Within r2SCAN, MnCoNi2Te8 (space group C2/m) (remark: not the ground state) is found to have a net spin moment of 0.3 μB per atom.
Within r2SCAN, Ga4Al3P3Sb4 (space group R3m) is found to have a ΔH_f of -0.3 eV atom⁻¹.
Within HSE06, RhAg4 (space group I4/m) (-1.2% uniaxial strain along [001]) is found to have an electronic DOS in a window of about ±0.2 eV centered on the Fermi energy of 0.289 states/eV per atom, a total energy per atom referenced to zero strain of 0.376 meV/atom and a uniaxial normal stress (compression negative) of -0.674 GPa.
Within PBEsol on HSE06 bands + spin-orbit coupling, HfPtSi (space group F-43m) (+2% uniaxial strain along [001]) is found to have an isotropically averaged electron mobility μ_e at room temperature of 55.53 cm²/(V s), an electron mobility parallel to the applied stress at room temperature of 61.79 cm²/(V s), a mean transverse electron mobility (⊥ to the loading axis, 300 K) of 52.40 cm²/(V s), an orientation-averaged mobility of holes at room temperature of 163.7 cm²/(V s), a hole mobility parallel to the applied stress at room temperature of 147.2 cm²/(V s) and a μ_p (⊥ stress, avg., 300 K) of 172.0 cm²/(V s).
MoBiAs (space group Cmc21, orthorhombic) was studied in HSE06, where its ΔH_f equals 0.2 eV atom⁻¹.
Within PBEsol, Li2O (space group P42/mnm, tetragonal) is found to have a frequency of the lowest Γ-point optical mode (negative values denote imaginary frequencies) of 148.8 cm-1, a κ_l,avg (300 K) of 17.71 W/m-K, a κ_lat ⊥ c at room temperature of 14.24 W/m-K, a κ_L along the c axis at room temperature of 24.67 W/m-K and a κ_l,avg (300 K, no isotope scattering) of 18.23 W/m-K.
Within HSE06, TaTi3 (space group I4/mmm, tetragonal) is found to have a calculated E_gap of 0.0 eV. As measured, TaTi3 (phase not stated) has a band gap of 0 eV (a metal, no gap).
GaAl3N2P2 (space group P3m1, trigonal) (+1.5% biaxial strain in the (0001) plane) was studied in r2SCAN, where its total energy per atom referenced to zero strain equals 4.722 meV/atom and its ⟨σ_∥⟩ (tension positive) equals 3.204 GPa.
K2MgGeSeS3 (space group Cm, monoclinic) was studied in PBEsol, where its ΔH_f equals -1.0 eV atom⁻¹.
MoWB (space group Cmcm, orthorhombic) was studied in r2SCAN (remark: doubtful), where its direction-averaged ω_p equals 5.571 eV.
Within LDA, Ti3Au (space group P4/mmm, tetragonal) (on the lattice of Ti3Cu) is found to have a calculated E_gap of 0.0 eV. In experiments on unstrained Ti3Au (A15, Pm-3n), the band gap is 0 eV (a metal, no gap).
Within HSE06, Mg2SiGeAs4 (space group I-4) is found to have a ΔH_f of -0.4 eV atom⁻¹.
MgPtCuPb (space group F-43m, cubic) was studied in PBEsol+SOC, where its electronic DOS in a window of about ±0.2 eV centered on the Fermi energy equals 0.298 states/eV per atom, its average Fermi velocity equals 7.996 10⁵ m/s, its C11 equals 94.03 GPa, its C12 equals 103.6 GPa and its C44 equals 33.50 GPa.
Within rVV10, NiPtAl2 (space group P4/mmm, tetragonal) (+1.6% uniaxial strain along [001], other dimensions held) is found to have a frequency of the lowest Γ-point optical mode (negative values denote imaginary frequencies) of 85.57 cm-1.
Within rev-vdW-DF2, Cu7Ag (space group Fm-3m, cubic) is found to have a volume of 12 Å3/atom.
Within r2SCAN, Rb3Ag3Sb2 (space group R-3m, rhombohedral) is found to have a directionally averaged hole effective mass (harmonic mean) of 0.704 m_e.
Within r2SCAN, Ca2AgY (space group P4mm, tetragonal) is found to have a phonon-limited in-plane resistivity ρ_ab at room temperature of 48.14 μΩ-cm, an e-ph resistivity at room temperature (I ∥ c) of 28.94 μΩ-cm, a dimensionless electron–phonon coupling λ_el-ph of 0.350 and an electronic mean free path at room temperature of 5.380 nm.
Within r2SCAN, Ti2NbV2Fe (space group C2/m) (-3% biaxial strain in the (100) plane) is found to have a volume of 15 Å3/atom.
Within DD-r2SCANH, Li2ThSnSe4 (space group P2/m, monoclinic) (-2% biaxial strain in the (001) plane) is found to have a calculated E_gap of 1.4 eV.
V2CuC (space group R-3m, rhombohedral) (on the lattice of V2RhC) was studied in PBEsol, where its ab-plane ρ × λ equals 9.453 10⁻¹⁶ Ω m² and its ρλ along the c-axis equals 11.38 10⁻¹⁶ Ω m².
MgCdSe2 (space group P-4m2) was studied in DD-RSH-CAM, where its calculated minimum direct energy gap equals 2.905 eV.
Within WC, TaPt3 (space group Pm-3m, cubic) is found to have a frequency of the lowest Γ-point optical mode (negative values denote imaginary frequencies) of 102.6 cm-1.
Within PET-MAD-S 1.6 (machine-learned potential), B3NP2 (space group Imm2, orthorhombic) (+1.5% uniaxial strain along [010]) is found to have a volume of 10 Å3/atom.
LaAgZnAl2 (space group I-4m2, tetragonal) was studied in PBEsol, where its ΔH_f equals -0.4 eV atom⁻¹.
Ti3Ir2ZnGa2Al (space group Amm2) was studied in HISS, where its volume equals 15 Å3/atom.
Within PET-OMAD-S (machine-learned potential), Al7As2Sb5 (space group R3m, rhombohedral) is found to have a volume of 27 Å3/atom.
Within CAM-B3LYP, Al2AsSb (space group R3m) (-0.5% uniaxial strain along [11-20]) is found to have a calculated minimum direct energy gap of 3.792 eV.
Within SevenNet-0 (machine-learned potential), Zn4SeTe3 (space group P4/mmm, tetragonal) (remark: without LO-TO splitting) is found to have a highest phonon wavenumber at q = 0 (without LO–TO splitting) of 151 cm-1.
ZnSe2C2O6F6 (space group R-3) was studied in SevenNet-0+D3(BJ) (machine-learned potential), where its ΔH_f equals -1.1 eV atom⁻¹.
Within r2SCAN, YZrSn (space group P4/nmm, tetragonal) (on the lattice of YZrBi) is found to have a mean nearest-neighbour distance of 3.118 Å and an average Sn-site bond length (9 nearest neighbors) of 3.154 Å.
CaZrPbO5 (space group P-1, triclinic) (-1.2% uniaxial strain along [100]) was studied in r2SCAN+rVV10, where its total energy per atom referenced to zero strain equals 0.907 meV/atom and its uniaxial normal stress (compression negative) equals -1.712 GPa.
TiAgZnCd (space group P4mm, tetragonal) was studied in HISS, where its calculated E_gap equals 0.0 eV.